Relaxed structures from a DFT study of CO adsorbed on Si-terminated MnP-type RhSi(011) (axes b < a < c) precovered with 2.5 Cl per nm²

They can include metastable forms and reference structures, such as a clean host or a free molecule. Learned potentials proposed many of the starting structures, and made any amorphous part.

A slab (CCl4ORh48Si48), relaxed in rev-vdW-DF2 with the first 48 atoms held:
102
Lattice="13.2151 0 0 -5.5688 11.9845 0 0 0 22.5" pbc="T T F"
Si 12.645 1.027 6
Si 5.431 1.414 6
Si 7.949 4.023 6
Si 0.735 4.41 6
Si 3.253 7.019 6
Si 9.255 7.406 6
Si -1.443 10.016 6
Si 4.559 10.403 6
Rh 10.353 0.718 6.726
Rh 1.421 2.201 6.726
Rh 5.657 3.714 6.726
Rh 9.94 5.197 6.726
Rh 0.961 6.71 6.726
Rh 5.244 8.194 6.726
Rh -3.735 9.707 6.726
Rh 0.548 11.19 6.726
Rh 3.475 0.243 6.992
Rh 7.711 1.756 6.992
Rh -1.221 3.239 6.992
Rh 3.015 4.752 6.992
Rh 7.298 6.235 6.992
Rh -1.681 7.748 6.992
Rh 2.602 9.231 6.992
Rh 6.838 10.744 6.992
Si 3.701 2.543 7.718
Si 9.702 2.93 7.718
Si -0.995 5.539 7.718
Si 5.006 5.926 7.718
Si 7.524 8.535 7.718
Si 0.31 8.922 7.718
Si 2.828 11.531 7.718
Si -4.386 11.918 7.718
Si 0.161 2.173 8.795
Si 6.162 2.559 8.795
Si 8.68 5.169 8.795
Si 1.466 5.556 8.795
Si 3.984 8.165 8.795
Si -3.23 8.552 8.795
Si -0.712 11.161 8.795
Si 5.289 11.548 8.795
Rh 6.848 0.35 9.521
Rh 11.084 1.863 9.521
Rh 2.152 3.346 9.521
Rh 6.388 4.859 9.521
Rh -2.544 6.343 9.521
Rh 1.692 7.856 9.521
Rh 5.975 9.339 9.521
Rh -3.004 10.852 9.521
Rh 4.228 1.391 9.726
Rh -0.464 4.39 9.711
Rh 3.739 5.924 9.708
Rh 8.047 7.382 9.719
Rh -0.956 8.913 9.73
Rh 3.362 10.383 9.711
Rh 7.56 11.916 9.709
Rh 8.45 2.938 9.767
Si 9.113 0.712 10.504
Si 1.929 1.084 10.478
Si 4.416 3.704 10.459
Si 10.452 4.086 10.482
Si -0.264 6.704 10.476
Si 5.754 7.081 10.48
Si 8.243 9.699 10.465
Si 1.066 10.068 10.465
Si 5.624 0.443 11.68
Si 11.648 0.798 11.691
Si 0.937 3.411 11.692
Si 6.995 3.75 11.652
Si 9.431 6.424 11.655
Si 2.271 6.801 11.698
Si 4.781 9.411 11.7
Si -2.396 9.766 11.68
Rh 3.293 0.16 12.224
Rh -1.407 3.174 12.198
Rh 3.009 4.569 12.189
Rh 7.116 6.13 12.217
Rh -1.684 7.536 12.235
Rh 2.446 9.158 12.201
Rh 6.845 10.565 12.205
Rh 7.708 1.539 12.286
Rh 0.327 5.612 12.445
Rh 8.819 8.599 12.447
Rh -0.166 10.119 12.45
Rh 0.688 1.151 12.45
Rh 4.993 2.616 12.455
Rh 4.524 7.142 12.457
Rh 4.137 11.596 12.463
Rh 9.169 4.104 12.703
Si 5.196 4.93 13.033
Si -1.948 5.315 13.036
Si -4.174 10.925 13.051
Si 1.838 11.291 13.075
Si 9.978 1.893 13.322
Si 2.698 2.326 13.251
Si 0.538 7.93 13.251
Si 6.537 8.313 13.253
C 8.445 4.386 14.442
Cl 2.466 2.508 15.315
Cl 0.804 7.784 15.314
Cl 6.317 8.48 15.32
Cl 10.355 1.588 15.353
O 8.079 4.559 15.519

A slab (CCl4ORh48Si48), relaxed in rev-vdW-DF2 with the first 48 atoms held:
102
Lattice="13.2151 0 0 -5.5688 11.9845 0 0 0 22.5" pbc="T T F"
Si 12.645 1.027 6
Si 5.431 1.414 6
Si 7.949 4.023 6
Si 0.735 4.41 6
Si 3.253 7.019 6
Si 9.255 7.406 6
Si -1.443 10.016 6
Si 4.559 10.403 6
Rh 10.353 0.718 6.726
Rh 1.421 2.201 6.726
Rh 5.657 3.714 6.726
Rh 9.94 5.197 6.726
Rh 0.961 6.71 6.726
Rh 5.244 8.194 6.726
Rh -3.735 9.707 6.726
Rh 0.548 11.19 6.726
Rh 3.475 0.243 6.992
Rh 7.711 1.756 6.992
Rh -1.221 3.239 6.992
Rh 3.015 4.752 6.992
Rh 7.298 6.235 6.992
Rh -1.681 7.748 6.992
Rh 2.602 9.231 6.992
Rh 6.838 10.744 6.992
Si 3.701 2.543 7.718
Si 9.702 2.93 7.718
Si -0.995 5.539 7.718
Si 5.006 5.926 7.718
Si 7.524 8.535 7.718
Si 0.31 8.922 7.718
Si 2.828 11.531 7.718
Si -4.386 11.918 7.718
Si 0.161 2.173 8.795
Si 6.162 2.559 8.795
Si 8.68 5.169 8.795
Si 1.466 5.556 8.795
Si 3.984 8.165 8.795
Si -3.23 8.552 8.795
Si -0.712 11.161 8.795
Si 5.289 11.548 8.795
Rh 6.848 0.35 9.521
Rh 11.084 1.863 9.521
Rh 2.152 3.346 9.521
Rh 6.388 4.859 9.521
Rh -2.544 6.343 9.521
Rh 1.692 7.856 9.521
Rh 5.975 9.339 9.521
Rh -3.004 10.852 9.521
Rh 4.23 1.41 9.737
Rh -0.465 4.385 9.713
Rh 3.742 5.919 9.73
Rh 8.052 7.386 9.719
Rh -0.957 8.917 9.727
Rh 3.353 10.382 9.707
Rh 7.562 11.916 9.725
Rh 8.432 2.908 9.763
Si 1.059 10.055 10.447
Si 9.14 0.704 10.481
Si 1.928 1.074 10.476
Si 4.444 3.714 10.47
Si 10.459 4.074 10.469
Si -0.269 6.705 10.478
Si 5.759 7.073 10.476
Si 8.248 9.71 10.479
Si 5.576 0.409 11.604
Si 11.651 0.81 11.706
Si 0.927 3.431 11.673
Si 6.961 3.859 11.658
Si 9.437 6.448 11.679
Si 2.275 6.753 11.699
Si 4.737 9.456 11.671
Si -2.442 9.786 11.706
Rh 3.302 0.165 12.219
Rh -1.384 3.168 12.214
Rh 3.061 4.511 12.22
Rh 7.133 6.18 12.236
Rh -1.678 7.55 12.231
Rh 2.437 9.121 12.166
Rh 6.822 10.566 12.226
Rh 7.597 1.595 12.375
Rh 9.213 4.135 12.446
Rh 0.32 5.606 12.449
Rh 4.518 7.141 12.447
Rh -0.177 10.108 12.442
Rh 0.696 1.137 12.466
Rh 8.819 8.625 12.456
Rh 4.093 11.641 12.479
Rh 5.056 2.609 12.602
Si 1.83 11.22 13.02
Si 2.703 2.301 13.083
Si -1.99 5.319 13.052
Si 6.518 8.335 13.061
Si 9.938 1.957 13.267
Si 5.225 4.993 13.297
Si 0.536 7.914 13.252
Si -4.179 10.928 13.265
C 6.553 2.002 14.019
O 6.473 1.958 15.181
Cl 10.188 1.831 15.332
Cl 0.806 7.792 15.315
Cl -3.933 10.79 15.33
Cl 5.361 5.067 15.374

A slab (CCl4ORh48Si48), relaxed in rev-vdW-DF2 with the first 48 atoms held:
102
Lattice="13.2151 0 0 -5.5688 11.9845 0 0 0 22.5" pbc="T T F"
Si 12.645 1.027 6
Si 5.431 1.414 6
Si 7.949 4.023 6
Si 0.735 4.41 6
Si 3.253 7.019 6
Si 9.255 7.406 6
Si -1.443 10.016 6
Si 4.559 10.403 6
Rh 10.353 0.718 6.726
Rh 1.421 2.201 6.726
Rh 5.657 3.714 6.726
Rh 9.94 5.197 6.726
Rh 0.961 6.71 6.726
Rh 5.244 8.194 6.726
Rh -3.735 9.707 6.726
Rh 0.548 11.19 6.726
Rh 3.475 0.243 6.992
Rh 7.711 1.756 6.992
Rh -1.221 3.239 6.992
Rh 3.015 4.752 6.992
Rh 7.298 6.235 6.992
Rh -1.681 7.748 6.992
Rh 2.602 9.231 6.992
Rh 6.838 10.744 6.992
Si 3.701 2.543 7.718
Si 9.702 2.93 7.718
Si -0.995 5.539 7.718
Si 5.006 5.926 7.718
Si 7.524 8.535 7.718
Si 0.31 8.922 7.718
Si 2.828 11.531 7.718
Si -4.386 11.918 7.718
Si 0.161 2.173 8.795
Si 6.162 2.559 8.795
Si 8.68 5.169 8.795
Si 1.466 5.556 8.795
Si 3.984 8.165 8.795
Si -3.23 8.552 8.795
Si -0.712 11.161 8.795
Si 5.289 11.548 8.795
Rh 6.848 0.35 9.521
Rh 11.084 1.863 9.521
Rh 2.152 3.346 9.521
Rh 6.388 4.859 9.521
Rh -2.544 6.343 9.521
Rh 1.692 7.856 9.521
Rh 5.975 9.339 9.521
Rh -3.004 10.852 9.521
Rh 4.225 1.394 9.707
Rh 8.435 2.927 9.725
Rh -0.466 4.407 9.737
Rh 8.055 7.381 9.712
Rh -0.954 8.915 9.73
Rh 3.356 10.382 9.719
Rh 7.562 11.913 9.727
Rh 3.736 5.904 9.763
Si 1.931 1.067 10.447
Si 9.121 0.722 10.479
Si 4.444 3.7 10.481
Si 10.447 4.07 10.476
Si -0.252 6.71 10.47
Si 5.763 7.07 10.469
Si 8.25 9.702 10.478
Si 1.063 10.069 10.476
Si 0.88 3.405 11.604
Si 5.61 0.467 11.671
Si 11.646 0.797 11.706
Si 6.955 3.807 11.706
Si 9.446 6.428 11.672
Si 2.266 6.855 11.657
Si 4.741 9.444 11.678
Si -2.421 9.749 11.698
Rh 3.309 0.133 12.166
Rh 7.694 1.577 12.226
Rh -1.393 3.161 12.219
Rh 7.135 6.165 12.214
Rh -1.635 7.507 12.22
Rh 2.437 9.175 12.236
Rh 6.842 10.546 12.231
Rh 0.696 1.119 12.442
Rh 2.901 4.592 12.375
Rh 4.518 7.131 12.446
Rh 8.839 8.602 12.449
Rh -0.178 10.137 12.447
Rh 4.966 2.653 12.478
Rh 9.215 4.133 12.465
Rh 4.123 11.621 12.456
Rh 0.36 5.605 12.602
Si 2.703 2.232 13.021
Si -1.993 5.298 13.083
Si 6.53 8.316 13.052
Si 1.822 11.331 13.061
Si 9.909 1.94 13.265
Si 5.242 4.953 13.267
Si 0.529 7.989 13.297
Si -4.16 10.91 13.252
C 1.86 4.999 14.019
O 1.78 4.958 15.181
Cl 10.155 1.802 15.33
Cl 5.492 4.827 15.332
Cl -3.889 10.788 15.315
Cl 0.664 8.065 15.375

A slab (CCl4ORh48Si48), relaxed in rev-vdW-DF2 with the first 48 atoms held:
102
Lattice="13.2151 0 0 -5.5688 11.9845 0 0 0 22.5" pbc="T T F"
Si 12.645 1.027 6
Si 5.431 1.414 6
Si 7.949 4.023 6
Si 0.735 4.41 6
Si 3.253 7.019 6
Si 9.255 7.406 6
Si -1.443 10.016 6
Si 4.559 10.403 6
Rh 10.353 0.718 6.726
Rh 1.421 2.201 6.726
Rh 5.657 3.714 6.726
Rh 9.94 5.197 6.726
Rh 0.961 6.71 6.726
Rh 5.244 8.194 6.726
Rh -3.735 9.707 6.726
Rh 0.548 11.19 6.726
Rh 3.475 0.243 6.992
Rh 7.711 1.756 6.992
Rh -1.221 3.239 6.992
Rh 3.015 4.752 6.992
Rh 7.298 6.235 6.992
Rh -1.681 7.748 6.992
Rh 2.602 9.231 6.992
Rh 6.838 10.744 6.992
Si 3.701 2.543 7.718
Si 9.702 2.93 7.718
Si -0.995 5.539 7.718
Si 5.006 5.926 7.718
Si 7.524 8.535 7.718
Si 0.31 8.922 7.718
Si 2.828 11.531 7.718
Si -4.386 11.918 7.718
Si 0.161 2.173 8.795
Si 6.162 2.559 8.795
Si 8.68 5.169 8.795
Si 1.466 5.556 8.795
Si 3.984 8.165 8.795
Si -3.23 8.552 8.795
Si -0.712 11.161 8.795
Si 5.289 11.548 8.795
Rh 6.848 0.35 9.521
Rh 11.084 1.863 9.521
Rh 2.152 3.346 9.521
Rh 6.388 4.859 9.521
Rh -2.544 6.343 9.521
Rh 1.692 7.856 9.521
Rh 5.975 9.339 9.521
Rh -3.004 10.852 9.521
Rh 4.23 1.393 9.704
Rh 8.435 2.93 9.711
Rh -0.468 4.404 9.748
Rh 8.059 7.382 9.709
Rh -0.953 8.919 9.72
Rh 3.354 10.381 9.733
Rh 7.564 11.91 9.73
Rh 3.738 5.897 9.761
Si 1.939 1.066 10.446
Si 9.112 0.717 10.469
Si 4.447 3.692 10.483
Si 10.45 4.077 10.489
Si -0.261 6.709 10.457
Si 5.769 7.069 10.466
Si 8.255 9.695 10.481
Si 1.064 10.079 10.491
Si 0.872 3.399 11.613
Si 2.314 6.831 11.62
Si 5.646 0.437 11.7
Si 11.681 0.777 11.682
Si 6.954 3.809 11.701
Si 9.479 6.402 11.698
Si 4.741 9.44 11.685
Si -2.417 9.751 11.695
Rh 3.321 0.134 12.166
Rh 7.697 1.593 12.204
Rh 7.144 6.164 12.21
Rh -1.635 7.52 12.204
Rh 6.847 10.538 12.232
Rh -1.409 3.149 12.252
Rh 2.429 9.161 12.26
Rh 0.708 1.114 12.444
Rh 2.903 4.585 12.378
Rh 4.534 7.128 12.448
Rh 8.848 8.591 12.45
Rh 4.972 2.642 12.479
Rh 9.213 4.142 12.457
Rh -0.171 10.142 12.457
Rh 4.11 11.61 12.458
Rh 0.347 5.587 12.591
Si 2.711 2.231 13.023
Si 9.899 1.933 13.063
Si 0.534 7.957 13.069
Si 6.544 8.309 13.052
Si 5.252 4.942 13.268
Si -2.003 5.307 13.294
Si -4.146 10.9 13.253
Si 1.825 11.335 13.265
C 1.863 5.066 14.013
O 1.832 5.128 15.177
Cl 5.517 4.811 15.331
Cl -2.342 5.505 15.341
Cl -3.869 10.772 15.315
Cl 1.568 11.524 15.326

A slab (CCl4ORh48Si48), relaxed in rev-vdW-DF2 with the first 48 atoms held:
102
Lattice="13.2151 0 0 -5.5688 11.9845 0 0 0 22.5" pbc="T T F"
Si 12.645 1.027 6
Si 5.431 1.414 6
Si 7.949 4.023 6
Si 0.735 4.41 6
Si 3.253 7.019 6
Si 9.255 7.406 6
Si -1.443 10.016 6
Si 4.559 10.403 6
Rh 10.353 0.718 6.726
Rh 1.421 2.201 6.726
Rh 5.657 3.714 6.726
Rh 9.94 5.197 6.726
Rh 0.961 6.71 6.726
Rh 5.244 8.194 6.726
Rh -3.735 9.707 6.726
Rh 0.548 11.19 6.726
Rh 3.475 0.243 6.992
Rh 7.711 1.756 6.992
Rh -1.221 3.239 6.992
Rh 3.015 4.752 6.992
Rh 7.298 6.235 6.992
Rh -1.681 7.748 6.992
Rh 2.602 9.231 6.992
Rh 6.838 10.744 6.992
Si 3.701 2.543 7.718
Si 9.702 2.93 7.718
Si -0.995 5.539 7.718
Si 5.006 5.926 7.718
Si 7.524 8.535 7.718
Si 0.31 8.922 7.718
Si 2.828 11.531 7.718
Si -4.386 11.918 7.718
Si 0.161 2.173 8.795
Si 6.162 2.559 8.795
Si 8.68 5.169 8.795
Si 1.466 5.556 8.795
Si 3.984 8.165 8.795
Si -3.23 8.552 8.795
Si -0.712 11.161 8.795
Si 5.289 11.548 8.795
Rh 6.848 0.35 9.521
Rh 11.084 1.863 9.521
Rh 2.152 3.346 9.521
Rh 6.388 4.859 9.521
Rh -2.544 6.343 9.521
Rh 1.692 7.856 9.521
Rh 5.975 9.339 9.521
Rh -3.004 10.852 9.521
Rh 4.233 1.395 9.729
Rh 8.45 2.934 9.747
Rh -0.472 4.391 9.715
Rh 3.741 5.924 9.722
Rh 8.049 7.382 9.716
Rh -0.955 8.913 9.728
Rh 3.362 10.382 9.708
Rh 7.562 11.917 9.712
Si 9.105 0.711 10.503
Si 1.929 1.077 10.471
Si 4.427 3.705 10.463
Si 10.44 4.086 10.498
Si -0.263 6.706 10.485
Si 5.757 7.084 10.476
Si 8.242 9.699 10.459
Si 1.07 10.071 10.475
Si 7.023 3.763 11.644
Si 5.684 0.427 11.719
Si 11.65 0.812 11.699
Si 0.897 3.447 11.655
Si 9.442 6.425 11.657
Si 2.268 6.819 11.705
Si 4.77 9.418 11.698
Si -2.391 9.759 11.675
Rh 3.318 0.156 12.229
Rh -1.409 3.181 12.213
Rh 3.01 4.566 12.221
Rh 7.126 6.146 12.216
Rh -1.681 7.54 12.242
Rh 2.438 9.173 12.202
Rh 6.84 10.574 12.196
Rh 7.734 1.565 12.269
Rh 8.815 8.604 12.444
Rh -0.167 10.126 12.438
Rh 0.704 1.16 12.482
Rh 5.025 2.629 12.471
Rh 0.331 5.629 12.462
Rh 4.524 7.146 12.452
Rh 4.129 11.596 12.453
Rh 9.181 4.12 12.737
Si 2.711 2.332 13.009
Si 5.227 4.947 13.015
Si -4.174 10.918 13.029
Si -1.946 5.325 13.059
Si 9.966 1.887 13.34
Si 0.549 7.958 13.267
Si 6.534 8.326 13.25
Si 1.853 11.294 13.289
C 8.445 4.372 14.477
Cl 0.777 7.752 15.329
Cl 6.3 8.495 15.315
Cl 1.568 11.483 15.342
Cl 10.388 1.594 15.362
O 8.066 4.534 15.55

A slab (Cl4Rh48Si48), relaxed in rev-vdW-DF2 with the first 48 atoms held:
100
Lattice="13.2151 0 0 -5.5688 11.9845 0 0 0 22.5" pbc="T T F"
Si 12.645 1.027 6
Si 5.431 1.414 6
Si 7.949 4.023 6
Si 0.735 4.41 6
Si 3.253 7.019 6
Si 9.255 7.406 6
Si -1.443 10.016 6
Si 4.559 10.403 6
Rh 10.353 0.718 6.726
Rh 1.421 2.201 6.726
Rh 5.657 3.714 6.726
Rh 9.94 5.197 6.726
Rh 0.961 6.71 6.726
Rh 5.244 8.194 6.726
Rh -3.735 9.707 6.726
Rh 0.548 11.19 6.726
Rh 3.475 0.243 6.992
Rh 7.711 1.756 6.992
Rh -1.221 3.239 6.992
Rh 3.015 4.752 6.992
Rh 7.298 6.235 6.992
Rh -1.681 7.748 6.992
Rh 2.602 9.231 6.992
Rh 6.838 10.744 6.992
Si 3.701 2.543 7.718
Si 9.702 2.93 7.718
Si -0.995 5.539 7.718
Si 5.006 5.926 7.718
Si 7.524 8.535 7.718
Si 0.31 8.922 7.718
Si 2.828 11.531 7.718
Si -4.386 11.918 7.718
Si 0.161 2.173 8.795
Si 6.162 2.559 8.795
Si 8.68 5.169 8.795
Si 1.466 5.556 8.795
Si 3.984 8.165 8.795
Si -3.23 8.552 8.795
Si -0.712 11.161 8.795
Si 5.289 11.548 8.795
Rh 6.848 0.35 9.521
Rh 11.084 1.863 9.521
Rh 2.152 3.346 9.521
Rh 6.388 4.859 9.521
Rh -2.544 6.343 9.521
Rh 1.692 7.856 9.521
Rh 5.975 9.339 9.521
Rh -3.004 10.852 9.521
Rh 4.234 1.392 9.71
Rh 8.434 2.928 9.71
Rh -0.468 4.387 9.725
Rh 3.74 5.918 9.725
Rh 8.057 7.384 9.71
Rh -0.958 8.921 9.71
Rh 3.355 10.38 9.725
Rh 7.563 11.911 9.725
Si 9.116 0.712 10.468
Si 1.936 1.077 10.468
Si 4.431 3.707 10.479
Si 10.45 4.082 10.479
Si -0.276 6.704 10.468
Si 5.759 7.069 10.468
Si 8.254 9.699 10.479
Si 1.058 10.074 10.479
Si 5.652 0.429 11.701
Si 11.695 0.785 11.679
Si 0.916 3.447 11.68
Si 6.963 3.809 11.701
Si 9.475 6.422 11.701
Si 2.303 6.777 11.68
Si 4.739 9.439 11.679
Si -2.429 9.801 11.701
Rh 3.319 0.175 12.204
Rh 7.716 1.585 12.204
Rh -1.4 3.159 12.227
Rh 3.019 4.555 12.227
Rh 7.142 6.168 12.204
Rh -1.676 7.578 12.204
Rh 2.423 9.152 12.226
Rh 6.842 10.548 12.227
Rh 0.711 1.142 12.46
Rh 5.014 2.623 12.454
Rh 9.222 4.154 12.454
Rh 0.299 5.62 12.46
Rh 4.535 7.134 12.46
Rh 8.837 8.615 12.454
Rh -0.17 10.146 12.454
Rh 4.123 11.613 12.46
Si 9.915 1.945 13.055
Si 2.718 2.321 13.055
Si 0.523 7.937 13.055
Si 6.541 8.313 13.055
Si 5.235 4.938 13.258
Si -1.988 5.331 13.258
Si -4.157 10.93 13.258
Si 1.836 11.322 13.258
Cl 5.507 4.795 15.321
Cl -2.236 5.514 15.321
Cl -3.887 10.786 15.322
Cl 1.592 11.505 15.322
